Simulation summary

- gallium(III) antimonide (No. 216), interstitial H at the core of the 90° Shockley partial dislocation with Ga core atoms, Burgers vector 1/6⟨112⟩, line along ⟨110⟩, glide plane (111), core structure: glide set, with the double-period reconstruction, one defect per 17.3 Å of line: HSE06 on r2SCAN geometries (remark: the same calculation in r2SCAN missed its lab check in Si; includes the potential of a charged line, which depends on the cell; an electronic state is unsure) segregation energy to the dislocation for charge state +1, sign chosen so that positive means attraction 1.31 eV
- hydroxylated monoclinic ZrO2(-111), with 4.5 bridging OH per nm², N atom (in C4H11N2Zr; bonded to 2 C and Zr, and to Zr of the surface) of the adsorbed product of the step O-Zr(NMe2)3* → O-Zr(NMe2)(NMeCH2)* + HNMe2 (earlier: Zr(NMe2)4 binds at O-H and loses NMe2 as HNMe2), coverage 0.75 per nm²: PBEsol ΔSCF on r2SCAN+rVV10 geometries (remark: not checked against measurements; the product may have lower forms) binding-energy shift of the N 1s photoelectron peak relative to the N site bonded to 2 C and Zr in the gas-phase TDMAZ precursor -0.23 eV
- Janus monolayer of SnS-type SnGeS2 with the GeS half above and the SnS half below, homogeneous switching at fixed cell, TS geometry: r2SCAN+rVV10 (remark: not checked against measurements) min. Sn-S bond length (Sn CN 5) 2.53 Å, maximum Sn-S distance for Sn with 5 neighbors 3.24 Å, min. Ge-S bond length (Ge CN 5) 2.33 Å, maximum Ge-S distance for Ge with 5 neighbors 3.27 Å
- gaseous GaCl(OEt), name: chloro(ethoxo)gallium: binary-encounter-Bethe (BEB) theory on G0W0 levels//ωB97X-D3(BJ) (remark: not checked against measurements) electron-impact TICS at 70 eV 13.9 Å², electron-impact TICS at 100 eV 13.6 Å², electron-impact TICS at 200 eV 11.1 Å², electron-impact TICS at 500 eV 6.81 Å², electron-impact TICS at 1000 eV 4.24 Å²
- oxygen vacancy near the a-La2O3/a-SiO2 interface, 1.2 Å into the amorphous SiO2 from interface 1, total charge 0, reaction: Si-Si + HF → Si-F + H-Si: HSE06 + transition-state theory with a kT/h prefactor (remark: one path at one site in one model; may include a change elsewhere in the stack; not checked against measurements) order of magnitude, log10(k/s⁻¹), of the forward rate with zero-point vibrational energy correction at 125 °C -5.5, order of magnitude, log10(k/s⁻¹), of the forward rate with zero-point vibrational energy correction at 400 °C 2.2
- zinc-blende gallium monoarsenide (No. 216), Te–C defect pair (Te_As–C_As), charge 0, Cs symmetry, local vibrational mode: the highest of 3, mainly a stretch of Ga-C: RPBE at r2SCAN's lattice ω_harm (64-site cell, 1 k-point) 577 cm-1
- HfS2(P-3m1):Ta_Hf 2.08%, 3.1×10²⁰ cm⁻³, neutral dopants periodically arranged in the layered bulk, cell fixed to the undoped r2SCAN+rVV10 one, spin-orbit interaction omitted: TASK on r2SCAN+rVV10 geometries (remark: not checked against measurements; one dopant per cell can't show mixed charge states) host-band free-carrier count per dopant 0.00
- the gas-phase ligand exchange Co(Me-amd)2 + BH3 → CoH(Me-amd) + BH2N(C(CH3)(NCH3))(CH3), Me-amd: N,N'-dimethylacetamidinate: transition-state theory with Eckart tunneling on ωB97M-V//ωB97X-D3(BJ) (remark: not checked against measurements; in ωB97M-V at 300 °C it's limited by collisions, so only an upper bound; a far lower saddle may exist; overstated, as the saddle lies below the reactants; the pair may be trapped as a complex; a second search found a slower path, over a saddle) log10 of the ratio of reaction rate to collision rate at 100 °C in the high-pressure limit 0.0, log10 of the ratio of reaction rate to collision rate at 200 °C in the high-pressure limit 0.0, log10 of the ratio of reaction rate to collision rate at 300 °C in the high-pressure limit 0.0, log10 of the ratio of reaction rate to collision rate at 400 °C in the high-pressure limit 0.0
- amorphous In-Zn oxide (In:Zn = 1:3), O atom (bonded to 2 In and 2 Zn; 3.24 Å from the defect) at an O vacancy holding one H (charge +1; as H on metal; the missing O was bonded to 3 In and 1 Zn; nearest metals In at 2.0 Å, In at 2.3 Å, Zn at 2.6 Å, In at 2.7 Å and In at 3.6 Å): HSE06 on r2SCAN geometries (remark: such values missed their lab check; a learned potential made the glass) ¹⁷O QCC (C_Q) -2.21 MHz
- h-BN (P63/mmc), Mg on B's site next to Si on B's site, at the measured lattice, charge +1, spin 1/2, about C1 symmetry, nucleus: N with 2 B at 1.43 to 1.44 Å and 1 Mg at 2.00 Å, with the most spin: r2SCAN on HSE06 geometries e²Qq/h (¹⁴N) 3.72 MHz, ∫(ρ↑ − ρ↓) dV over the atom's Voronoi cell 0.638 electrons
- an O vacancy with added F near the interface of monoclinic HfO2(001) on amorphous SiO2, 0.6 Å into the amorphous SiO2 from interface 1: TASK (remark: one site in one model; shallow levels aren't counted; includes a wider rearrangement of the stack; its depth differs with its charge) stable charge state with the Fermi level at the VBM of monoclinic HfO2 1 e, stable charge with the Fermi level at the CBM of monoclinic HfO2 -1 e
- α-cristobalite SiO2(101) surface with 4.9 single silanols/nm², etch step (*O)3Si(NH2) + HCl(g) → (*O)3SiCl + NH3(g) (HCl replacing NH2), 1.63 nm² slab model: r2SCAN+rVV10 (remark: this method missed its lab check on barriers; a higher saddle may lie on the way; the saddle covers only a later part of the step) forward barrier from the adsorbed state 0.77 eV
- dissociation of adsorbed CH3CH(CH3)OH into adsorbed CH3CH(CH3)O and H on PF3-precovered Rh(111) (3.0 PF3 per nm²), lateral cell area: 1.01 nm²: optB88-vdW//rev-vdW-DF2 (remark: the same calculation in rev-vdW-DF2 missed its lab check on clean surfaces' barriers; any barrier to entering the layer is left out) transition-state energy referenced to the vapor-phase reactant -0.21 eV
- bare GaN(10-10) surface, band of the Ga-Cl stretch of Cl bonded to Ga (one mode per cell) at the reacting site after the step MoO2Cl2 → MoO2Cl* + Cl*, A_cell = 1.0 nm²: DFT-PBEsol (remark: not checked against measurements; the product may have lower forms) integrated IR absorption intensity per cell, polarised along the surface normal 8.8 km/mol
- diamond-cubic Ge (Fd-3m), Mn on Ge's site, at the measured lattice, charge -1, spin 2, about Cs symmetry, nucleus: Ge with 3 Ge at 2.42 to 2.46 Å and 1 Mn at 2.46 Å, 2.46 Å from the atom with the most spin, mean of 2 alike: PBEsol on HSE06 geometries ∫(ρ↑ − ρ↓) dV over the atom's Voronoi cell 0.005 electrons
- Ni2Al3 (No. 164), C hopping between interstitial positions, along [001], the slowest diffusion direction: RPBE + harmonic transition-state theory on rescaled r2SCAN geometries and vibrations (remark: not checked against measurements) log10 of the diffusion pre-exponential factor D0 (m²/s) at 400 °C -6.5
- MgZn7Se8 (F-43m), interstitial Li, an ordered alloy: DFT-HSE06 shortest Li–Se separation, defect charge +1 2.41 Å
- hydroxylated monoclinic HfO2(-111), with 2.3 terminal OH and 2.3 bridging OH per nm², Ni atom (in C3NiO3; bonded to 3 C, and to O of the surface) of the adsorbed product of the step Ni(CO)4 → Ni(CO)3* + CO, coverage 0.76 per nm²: HSE06 ΔSCF on r2SCAN+rVV10 geometries (remark: its lab check passed, but had no case like this; its calibration, in a metal, may not carry over; the product may have lower forms; less sure for a transition metal in a compound) binding energy Eb of the nickel 2p3/2 level with respect to the vacuum level of the surface without adsorbates (calibrated to one measured line) 859.87 eV
- Zn2SiO4 glass, reaction Si-O + H2 → Si-H + H-O of one molecule with one Si-O bond, arithmetic mean across 3 typical bonds: r2SCAN+rVV10 (remark: barely checked against measurements; a learned potential made the glass; probably about 0.2 eV too low, to judge by coupled cluster on molecules; the search is unsure in glasses with a metal; reducing the cations instead may be far more favourable; many such bonds gave no path; at some sites the attacked bond doesn't fully break; a higher saddle may lie on the way; at some sites a higher saddle may lie on the way) E(TS) − E(free molecule) − E(empty glass) 1.99 eV, transition-state energy above the molecule's lowest state beside the bond 1.99 eV
- amorphous In-Ga-Zn oxide (In:Ga:Zn = 3:2:1), O atom (bonded to 3 In and 1 Ga; 2.51 Å from the defect) at interstitial H (charge -1; as a hydroxyl; nearest metals Ga at 2.3 Å, In at 2.3 Å, In at 2.6 Å, In at 2.9 Å and Ga at 2.9 Å): HSE06 on r2SCAN geometries (remark: such values missed their lab check; a learned potential made the glass; it may ionize in a larger cell; metals trap two of the electrons, and in HSE06 such forms are almost never as stable as charge +1) ¹⁷O QCC (C_Q) -2.25 MHz
- rearranged form of fluorinated hexagonal La2O3(0001), with F, after adsorbing 1.7 HF per nm², reaction HF(g) → HF(surface, split or whole), 1.20 nm² cell: rev-vdW-DF2//r2SCAN+rVV10 (remark: not checked against measurements; a rebuilt layer, which a real surface needn't reach) mean energy of reaction for building up this coverage from zero -1.12 eV, interval-averaged reaction energy (coverage from 0.8/nm² to the current coverage) -1.18 eV
- attack of O* on Pt(acac)* forming Pt(CH3C(O)CHC(CH2)O)* and OH* on platinum (111), acac: acetylacetonate: harmonic transition-state theory on RPBE//rev-vdW-DF2 (remark: the barrier may be too low, as DFT didn't follow the whole path) log10 of the forward rate constant in s⁻¹ at 200 °C, per site at unit coverages -5.9, log10 of the forward rate constant in s⁻¹ at 300 °C, per site at unit coverages -3.0, log10 of the forward rate constant in s⁻¹ at 400 °C, per site at unit coverages -0.9, 300 °C reverse rate constant per site at unit coverages, log10(k/s⁻¹) 4.3
- chlorine-terminated silicon (100) in the 2×1 reconstruction (one Cl at each end of every dimer), one impact of a neutral 25 eV He atom, normal incidence, aimed 0.1 Å from the highest Si atom, on a line passing 0.75 Å from an Cl 1.9 Å above the top and 0.10 Å from an Si at the top, slab at 0 K, depths below the host's highest atom, negative above it: r2SCAN molecular dynamics (remark: one trajectory, not a mean) depth of the incident particle at 61.6 fs -3.35 Å
- gaseous ScH(tBu)2, name: bis(tert-butyl)hydridoscandium: binary-encounter-Bethe (BEB) theory on Hartree-Fock orbitals with an ωB97M-V threshold (remark: not checked against measurements) electron-impact TICS at 8 eV 0.131 Å², electron-impact TICS at 10 eV 0.899 Å², electron-impact TICS at 12 eV 2.06 Å², electron-impact TICS at 15 eV 4.34 Å², electron-impact TICS at 20 eV 9.95 Å², electron-impact TICS at 30 eV 18.1 Å²